Calculated properties

Ta5Se8 (tantalum selenide) [Pmma, orthorhombic] by r²SCAN+rVV10 -> modulus of rigidity (G) 61 GPa, Young's modulus (Y) 150 GPa
Al3B [R-3m] by DFT (r2SCAN) -> modulus of rigidity (G) 65 GPa, Young's modulus (Y) 163 GPa
alpha-MoB2 [P6/mmm] by DFT (r2SCAN) -> modulus of rigidity (G) 172 GPa, Young's modulus (Y) 437 GPa [observed: MoB2 (phase not stated): Young's modulus 569 GPa]
BiCuOS [P4/nmm] by r²SCAN+rVV10 -> modulus of rigidity (G) 41 GPa, Young's modulus (Y) 109 GPa
RbNa2Sc(PO4)2 [P-3m1, trigonal] by DFT (r2SCAN) -> modulus of rigidity (G) 46 GPa, Young's modulus (Y) 113 GPa
rock-salt magnesium selenide by DFT (r2SCAN) -> modulus of rigidity (G) 47 GPa, Young's modulus (Y) 113 GPa
W5B4C3 [P-6m2, hexagonal] by DFT (r2SCAN) -> modulus of rigidity (G) 287 GPa, Young's modulus (Y) 682 GPa
AgCd2InSb4 (silver cadmium indium antimonide) [Pc, monoclinic] by DFT (r2SCAN) -> modulus of rigidity (G) 21 GPa, Young's modulus (Y) 54 GPa
Zr3AlC3 [P63/mmc] by DFT-PBEsol -> modulus of rigidity (G) 115 GPa, Young's modulus (Y) 287 GPa
Pr-Ir-Tl compound Pr23Ir7Tl4 [P63mc, hexagonal] by DFT (r2SCAN) -> modulus of rigidity (G) 21 GPa, Young's modulus (Y) 56 GPa
TiTaO4 [P21/c] by r²SCAN+U -> modulus of rigidity (G) 106 GPa, Young's modulus (Y) 275 GPa
CdGa2SiN4 [Pmn21, orthorhombic] by r²SCAN+rVV10 -> modulus of rigidity (G) 103 GPa, Young's modulus (Y) 263 GPa
ZnIn2GeN4 [I-42m, tetragonal] by r²SCAN+rVV10 -> modulus of rigidity (G) 71 GPa, Young's modulus (Y) 186 GPa
Tm4S3 (thulium sulfide) [R-3m, rhombohedral] by DFT-PBEsol -> modulus of rigidity (G) 46 GPa, Young's modulus (Y) 119 GPa
silicon ditelluride [I41/acd, tetragonal] by DFT (r2SCAN) -> modulus of rigidity (G) 7 GPa, Young's modulus (Y) 17 GPa
Sc-Tc-Al compound Sc2Tc3Al [P63/mmc, hexagonal] by DFT (r2SCAN) -> modulus of rigidity (G) 55 GPa, Young's modulus (Y) 150 GPa